DFT results

HISS gives rhombohedral ScLiSe2 [No. 160] a calculated bandgap energy of 2.6 eV.
hybrid DFT (HSE06) gives Cd4SSeTe2 [R3m] (-1% biaxial strain in the (0001) plane) a calculated bandgap energy of 0.9 eV.
BEEF-vdW predicts that tetragonal Cs2K2AuCl3 [No. 123] has a calculated bandgap energy of 3.3 eV.
vdW-DF2 predicts that rhombohedral V2GaC [No. 160] (on the lattice of Ta2GaC) has a calculated bandgap energy of 0.0 eV.
DFT (r2SCAN) gives hexagonal V3N [No. 182] (on the lattice of Fe3N) a calculated bandgap energy of 0.0 eV. Experiment gives unstrained V3N (phase not stated) a band gap of 0 eV (metallic, no gap).
r2SCAN+SOC predicts that Li2PbGeSe2S2 [Fmm2] has a calculated bandgap energy of 1.5 eV.
DFT (r2SCAN) predicts that PdB [Cmcm] has a calculated bandgap energy of 0.0 eV.
DFT (LDA) gives Hg4Ag3 [I4/mmm] a calculated bandgap energy of 0.0 eV.